Calculated properties

formula, case, method, remark, result
unsupported (101) nanosheet comprising 8 cationic layers of orthorhombic Pca21-Hf₀.₅Zr₀.₅O₂, "polar axis c, Hf and Zr in alternate planes, with 1 × (O replaced by NH) on each face per 37 Å² cell", HSE06 on r2SCAN+rVV10 geometries, this method missed its lab check; sensitive to the arrangement of H; the k-mesh can miss a band edge, "ionisation energy (from the bulk band edge, polarization's positive face) 6.02 eV; ionisation energy (from the bulk band edge, polarization's negative face) 7.71 eV"
unsupported (101) nanosheet comprising 8 cationic layers of orthorhombic Pca21-ZrO₂, "polar axis c, at +3% biaxial strain, bare", HSE06 on r2SCAN+rVV10 geometries, not checked against measurements; it may have no barrier to the lower form; only metastable; the k-mesh can miss a band edge, ionisation energy (polarization's positive face) 6.04 eV; ionisation energy (polarization's negative face) 7.01 eV; electron affinity (polarization's positive face) 1.51 eV; electron affinity (polarization's negative face) 2.49 eV; calculated band gap (counting any surface states) 4.52 eV
"substrate-free HfO₂ film 5 cation layers thick, cut parallel to the (111) plane of the monoclinic P21/c crystal", with 2 H2O taken up on each face per 49 Å² cell, r2SCAN+rVV10, the same calculation in HSE06 missed its lab check; sensitive to the arrangement of H; the k-mesh can miss a band edge, "ionisation energy (from the bulk band edge, mean of both faces) 6.87 eV"
4-cation-layer unsupported (001) slab of anatase TiO₂ (space group I41/amd), bare, one-shot HSE06 on r2SCAN+rVV10 orbitals and geometries, this method missed its lab check; the k-mesh can miss a band edge, "ionisation energy (from the bulk band edge, mean of both faces) 7.93 eV"
3-cation-layer free-standing (101̄0) slab of hexagonal wurtzite ZnO (P63mc), bare, HSE06 on r2SCAN+rVV10 geometries, not checked against measurements; the k-mesh can miss a band edge, ionisation energy (mean of both faces) 6.71 eV; electron affinity (mean of both faces) 4.11 eV; calculated band gap (counting any surface states) 2.61 eV
8-cation-layer free-standing (101̄0) slab of hexagonal wurtzite AlN (P63mc), bare, r2SCAN+rVV10, the same calculation in HSE06 missed its lab check; the k-mesh can miss a band edge, "ionisation energy (from the bulk band edge, mean of both faces) 6.25 eV"